Simulation summary

3R-CuRhO2, biaxially strained by +0.8% in the (0001) plane by PBEsol => E(ε) − E(0) 0.677 meV/atom, average in-plane stress (tensile positive) 1.598 GPa
rutile SnO2 [P42/mnm], -4.5% biaxial strain in the (001) plane, other dimensions held by PBEsol => E(ε) − E(0) 71.66 meV/atom, average in-plane stress (tensile positive) -22.83 GPa
rutile iridium(IV) oxide, biaxially strained by +1.2% in the (001) plane by SevenNet-0 (machine-learned potential) => E(ε) − E(0) 2.286 meV/atom, average in-plane stress (tensile positive) 2.823 GPa
cubic carbon [Fd-3m, no. 227], biaxially strained by -1% in the (001) plane by GFN1-xTB (tight binding) => E(ε) − E(0) 4.262 meV/atom, average in-plane stress (tensile positive) -12.44 GPa
α-calcium metal, applied [001]–[110] shear of +1.5% by PET-OMat-S (machine-learned potential) => E(ε) − E(0) 0.414 meV/atom, shear stress component 0.209 GPa
trigonal SnSi3 [P3m1, no. 156], biaxially strained by -1% in the (0001) plane by r2SCAN => E(ε) − E(0) 2.751 meV/atom, average in-plane stress (tensile positive) -1.920 GPa
body-centered cubic elemental lithium, biaxially strained by -0.8% in the (001) plane by PET-OMAD-S (machine-learned potential) => E(ε) − E(0) 0.018 meV/atom, average in-plane stress (tensile positive) -0.005 GPa
rock-salt scandium(III) nitride [Fm-3m, no. 225], biaxially strained by -3.6% in the (001) plane by CHGNet 0.3.0 (machine-learned potential) => E(ε) − E(0) 26.83 meV/atom, average in-plane stress (tensile positive) -12.91 GPa
CaC2-type barium dioxide, biaxially strained by -1.2% in the (001) plane by PBE => E(ε) − E(0) 2.857 meV/atom, average in-plane stress (tensile positive) -2.115 GPa
hcp yttrium, biaxially strained by -1.5% in the (11-20) plane by MEAM (force field) => E(ε) − E(0) 3.922 meV/atom, average in-plane stress (tensile positive) -1.273 GPa
trigonal CaZn2Sb2 [P-3m1, no. 164], -1.5% (0001) biaxial strain, out-of-plane dimension fixed by SevenNet-l3i5 (machine-learned potential) => E(ε) − E(0) 3.664 meV/atom, average in-plane stress (tensile positive) -1.535 GPa
magnesium monoxide, +2% (111) biaxial strain, out-of-plane dimension fixed by PET-OMAD-S (machine-learned potential) => E(ε) − E(0) 9.265 meV/atom, average in-plane stress (tensile positive) 7.455 GPa
tetragonal Zn2SSe [P-4m2, no. 115], biaxially strained by -1% in the (001) plane by Stillinger-Weber (force field) => E(ε) − E(0) 1.372 meV/atom, average in-plane stress (tensile positive) -1.030 GPa
B1 barium monoselenide, biaxially strained by -1% in the (001) plane by SevenNet-0+D3(BJ) (machine-learned potential) => E(ε) − E(0) 2.306 meV/atom, average in-plane stress (tensile positive) -1.068 GPa
wurtzite InN [P63mc], +4.5% biaxial strain in the (0001) plane, other dimensions held by PBEsol => E(ε) − E(0) 54.91 meV/atom, average in-plane stress (tensile positive) 11.80 GPa
trigonal ScAlN2 [P3m1, no. 156], +2.4% (0001) biaxial strain, out-of-plane dimension fixed by PBEsol => E(ε) − E(0) 16.19 meV/atom, average in-plane stress (tensile positive) 8.599 GPa
LuAuGe [P63mc], +4.5% biaxial strain in the (0001) plane by PET-OMAD-S (machine-learned potential) => E(ε) − E(0) 53.30 meV/atom, average in-plane stress (tensile positive) 9.012 GPa
B2 ruthenium monoaluminide [Pm-3m, no. 221], biaxially strained by +0.8% in the (001) plane by optB88-vdW (remark: doubtful) => E(ε) − E(0) 1.544 meV/atom
rhombohedral magnesium germanium nitride [R3m, no. 160], biaxially strained by -0.75% in the (0001) plane by PBE => E(ε) − E(0) 1.437 meV/atom, average in-plane stress (tensile positive) -2.401 GPa
beta-cristobalite silicon(IV) oxide [I-42d, no. 122], biaxially strained by -3% in the (110) plane by non-SCC DFTB (tight binding) => E(ε) − E(0) 8.144 meV/atom, average in-plane stress (tensile positive) -3.183 GPa
zinc-blende BP [F-43m], -0.5% uniaxial strain along [110] by PBEsol => E(ε) − E(0) 0.369 meV/atom, uniaxial stress (tension positive) -1.939 GPa
alpha-dilithium oxide, +2% (001) biaxial strain, out-of-plane dimension fixed by PET-OMAD-S (machine-learned potential) => E(ε) − E(0) 4.264 meV/atom, average in-plane stress (tensile positive) 4.135 GPa
AlB2-type yttrium diboride, +1% [11-20] uniaxial strain by MACE-MPA-0 (machine-learned potential) => E(ε) − E(0) 1.262 meV/atom, uniaxial stress (tension positive) 3.357 GPa
AlB2N3 [I-4m2], -1.6% biaxial strain in the (001) plane by MACE-MPA-0+D3(BJ) (machine-learned potential) => E(ε) − E(0) 6.007 meV/atom, average in-plane stress (tensile positive) -8.512 GPa
fluorite cadmium difluoride [Fm-3m, no. 225], biaxially strained by +2.25% in the (001) plane by PBEsol => E(ε) − E(0) 7.198 meV/atom, average in-plane stress (tensile positive) 4.310 GPa
zinc monoselenide, biaxially strained by +3% in the (110) plane by PET-MAD-S 1.6 (machine-learned potential) => E(ε) − E(0) 14.96 meV/atom, average in-plane stress (tensile positive) 3.382 GPa
indium monophosphide, +1.5% [001] uniaxial strain by PET-MAD-S 1.6 (machine-learned potential) => E(ε) − E(0) 1.021 meV/atom, uniaxial stress (tension positive) 0.827 GPa
GeSi3 [P3m1], -3% biaxial strain in the (0001) plane, other dimensions held by Tersoff (force field) => E(ε) − E(0) 28.48 meV/atom, average in-plane stress (tensile positive) -7.831 GPa
4H-metallic silver [P63/mmc, no. 194], -4.5% (0001) biaxial strain, out-of-plane dimension fixed by EAM (force field) => E(ε) − E(0) 62.79 meV/atom, average in-plane stress (tensile positive) -14.80 GPa
cubic Ca3PCl3 [Pm-3m, no. 221], +3% (001) biaxial strain, out-of-plane dimension fixed by PET-MAD-S 1.6+D3(BJ) (machine-learned potential) => E(ε) − E(0) 15.36 meV/atom, average in-plane stress (tensile positive) 2.921 GPa
rock-salt calcium monotelluride [Fm-3m, no. 225], -3% (111) biaxial strain, out-of-plane dimension fixed by TPSS => E(ε) − E(0) 17.94 meV/atom, average in-plane stress (tensile positive) -3.005 GPa
tetragonal B2NAs [P-4m2, no. 115], -1.5% [110] uniaxial strain by revTPSS => E(ε) − E(0) 2.179 meV/atom, uniaxial stress (tension positive) -4.785 GPa